DFT results

| formula | space group | case | functional | remark | result | experimental value |
|---|---|---|---|---|---|---|
| beryllium gallium aluminum telluride (BeGaAlTe$_4$) | I$\bar{4}$ | - | PBEsol | - | softest optical mode frequency at q = 0 (negative if unstable) 66.02 cm-1 | - |
| TlF (thallium fluoride) | P4/nmm | under 2 GPa | LDA | - | softest optical mode frequency at q = 0 (negative if unstable) 44.73 cm-1 | - |
| H$_5$NBr$_2$ | Imm2 | - | HSE06+D3 | - | softest optical mode frequency at q = 0 (negative if unstable) 61.11 cm-1 | - |
| strontium indium phosphide (SrIn$_2$P$_2$) | P6$_3$/mmc | - | PBEsol | - | softest optical mode frequency at q = 0 (negative if unstable) 35.00 cm-1; average κ$_L$ at 300 K 7.059 W/(m·K); lattice contribution to the c-axis thermal conductivity at 300 K 5.055 W/(m·K); average lattice thermal conductivity of the isotopically pure crystal at 300 K 7.082 W/(m·K) | - |
| rubidium lithium strontium phosphide (Rb$_2$Li$_2$SrP$_2$) | R$\bar{3}$m | - | MACE-MPA-0 (machine-learned potential) | - | softest optical mode frequency at q = 0 (negative if unstable) 40.85 cm-1 | - |
| V-Ni compound VNi$_5$ | C2/m | +0.5% uniaxial deformation along [001] | PBEsol | - | softest optical mode frequency at q = 0 (negative if unstable) 183.3 cm-1 | - |
| K2Te | Fm-3m | - | PBEsol | - | softest optical mode frequency at q = 0 (negative if unstable) 104.9 cm-1 | - |
| Hf-Zn-Ga compound Hf$_2$ZnGa$_3$ | R$\bar{3}$m | - | PBEsol | - | softest optical mode frequency at q = 0 (negative if unstable) 72.50 cm-1; basal-plane ρ$_e$-ph at 300 K 20.57 uOhm cm; c-axis resistivity due to electron-phonon scattering at 300 K 23.78 uOhm cm; λ$_e$-ph 0.160; electron mean free path λ (300 K) 10.54 nm | - |
| sodium rubidium thallium fluoride (NaRb$_2$TlF$_6$) | R$\bar{3}$ | -0.75% isotropic strain within the (0001) plane | PBEsol | - | softest optical mode frequency at q = 0 (negative if unstable) -29.84 cm-1; average high-frequency dielectric constant 2.313; mean long-wavelength refractive index 1.521; birefringence Δn (n$_e$ − n$_o$) -0.003 | - |
| Ba$_2$SrNAs | P4/mmm | - | optPBE-vdW | - | softest optical mode frequency at q = 0 (negative if unstable) -58.27 cm-1 | - |
| δ-tungsten mononitride | P$\bar{6}$m2 | +1% isotropic strain within the (10$\bar{1}$0) plane | PBEsol | - | softest optical mode frequency at q = 0 (negative if unstable) 455.7 cm-1 | - |
| lithium gold bromide (Li$_2$AuBr) | Fm$\bar{3}$m | - | vdW-DF3-opt2 | - | softest optical mode frequency at q = 0 (negative if unstable) 56.21 cm-1 | - |
| Ti-Ta-Cr compound TiTaCr$_4$ | F$\bar{4}$3m | +2% isotropic strain within the (110) plane | PBEsol | - | softest optical mode frequency at q = 0 (negative if unstable) 167.2 cm-1 | - |
| BaAl$_2$O$_4$ (barium aluminate) | Ama2 | - | PBEsol | - | softest optical mode frequency at q = 0 (negative if unstable) 37.46 cm-1; average high-frequency dielectric constant 3.089; mean long-wavelength refractive index 1.758 | BaAl2O4 (P63): refractive index = 1.683 (at 589 nm) |
| Sr2Ca2SbBiO | I4mm | - | r²SCAN | - | softest optical mode frequency at q = 0 (negative if unstable) 65.21 cm-1 | - |
| indium nickel fluoride (InNiF$_6$) | R$\bar{3}$ | +3% axial strain along [0001] at fixed cross-section | PBEsol | doubtful | softest optical mode frequency at q = 0 (negative if unstable) -73.33 cm-1 | - |
| Ba-Mg-Au-Al compound BaMgAu$_2$Al$_2$ | P$\bar{3}$m1 | - | PET-MAD-S 1.6 (machine-learned potential) | - | softest optical mode frequency at q = 0 (negative if unstable) 54.88 cm-1 | - |
| AuZn2Al6 | P-62m | - | MACE-MPA-0 (machine-learned potential) | - | softest optical mode frequency at q = 0 (negative if unstable) 63.47 cm-1 | - |
| BeTe (beryllium telluride) | P4$_2$/mnm | - | SevenNet-0 (machine-learned potential) | - | softest optical mode frequency at q = 0 (negative if unstable) 39.09 cm-1 | - |
| K5BrI4 | I4/mmm | - | PET-MAD-S 1.6 (machine-learned potential) | - | softest optical mode frequency at q = 0 (negative if unstable) 20.50 cm-1 | - |
| BiFeO$_3$ (bismuth ferrite) | Pm | - | CHGNet 0.3.0 (machine-learned potential) | not the ground state | softest optical mode frequency at q = 0 (negative if unstable) 66.83 cm-1 | - |
| SrAg5 | F-43m | - | r²SCAN | - | softest optical mode frequency at q = 0 (negative if unstable) 48.69 cm-1 | - |
| HfS | I41md | -3% biaxial strain in the (001) plane | r²SCAN | - | softest optical mode frequency at q = 0 (negative if unstable) 128.7 cm-1 | - |
| Pt-Pd compound PtPd$_3$ | Cmmm | - | LDA | - | softest optical mode frequency at q = 0 (negative if unstable) 107.0 cm-1 | - |
| LuSeF | P63/mmc | - | r²SCAN | - | softest optical mode frequency at q = 0 (negative if unstable) 79.91 cm-1; average κ$_L$ at 300 K 3.375 W/(m·K); lattice contribution to the thermal conductivity normal to the c axis at 300 K 3.462 W/(m·K); lattice contribution to the c-axis thermal conductivity at 300 K 3.202 W/(m·K); average lattice thermal conductivity of the isotopically pure crystal at 300 K 3.433 W/(m·K) | - |
| cubic mercury telluride | F$\bar{4}$3m | (001) in-plane biaxial strain of -4.5%, no out-of-plane cell relaxation | r²SCAN | - | softest optical mode frequency at q = 0 (negative if unstable) 122.2 cm-1 | - |
| hafnium titanium selenide (Hf$_2$TiSe$_6$) | R$\bar{3}$ | (0001) in-plane biaxial strain of +3%, no out-of-plane cell relaxation | r2SCAN+D3(BJ) | - | softest optical mode frequency at q = 0 (negative if unstable) 53.95 cm-1 | - |
| indium gallium oxide (InGaO$_3$) | Cmc2$_1$ | -1.5% uniaxial deformation along [100] | r2SCAN+D3(BJ) | - | softest optical mode frequency at q = 0 (negative if unstable) 69.95 cm-1 | - |
| TaSi$_5$C$_6$ | P3m1 | - | PBEsol | - | softest optical mode frequency at q = 0 (negative if unstable) 32.93 cm-1 | - |
| VTi$_2$SiC$_4$ | P3m1 | -1.5% uniaxial deformation along [11$\bar{2}$0] | PET-OMat-S (machine-learned potential) | - | softest optical mode frequency at q = 0 (negative if unstable) 91.02 cm-1 | - |
| ordered BeCd$_{0.5}$Hg$_{0.5}$Se$_2$ | I$\bar{4}$ | - | r²SCAN | - | softest optical mode frequency at q = 0 (negative if unstable) 47.32 cm-1; average high-frequency dielectric constant 6.999; mean long-wavelength refractive index 2.646 | - |
| 4H-silver | - | +1% isotropic strain within the (0001) plane | r²SCAN | - | softest optical mode frequency at q = 0 (negative if unstable) 51.25 cm-1 | - |